{"formula": "Ti3Mo3C4N2", "sg": "P4mm", "xc": "GGA-PBEsol", "enthalpy of formation [eV per atom]": -0.7}
{"formula": "ordered K0.5Na0.5MgBi", "sg": "P4mm", "xc": "LAK", "computed min. direct gap [eV]": 0.281}
{"formula": "ZrWGe2Si2", "sg": "P4mm", "xc": "MS-PBEl", "enthalpy of formation [eV per atom]": -0.3}
{"formula": "Cd2SrS3", "sg": "Immm", "xc": "HSE", "lowest optical phonon frequency at Γ (imaginary shown as negative) [cm^-1]": -57.86}
{"formula": "Pb4Zr3O10", "sg": "I4/mmm", "xc": "r2SCAN+rVV10", "average volume per atom [Å3/atom]": 15}
{"formula": "ordered TiIn0.5Ga0.5", "sg": "P4/mmm", "xc": "HSE", "remark": "without LO-TO splitting", "highest phonon wavenumber at q = 0 (without LO–TO splitting) [cm^-1]": 261}
{"formula": "ordered Ge0.75Si0.25", "sg": "P-4m2", "case": "P = 4 GPa", "xc": "GGA-PBEsol", "lattice constant a [angstrom]": 3.915, "c [angstrom]": 5.520, "theoretical density [g/cm^3]": 4.827, "avg. NN distance rNN [angstrom]": 2.386, "shortest Ge–X distance (X in the first shell) [angstrom]": 2.377, "longest Ge–X distance (X = first-shell neighbor) [angstrom]": 2.414}
{"formula": "MnFe2ZnN", "sg": "P4/mmm", "xc": "HSE", "remark": "without LO-TO splitting", "highest phonon wavenumber at q = 0 (without LO–TO splitting) [cm^-1]": 709}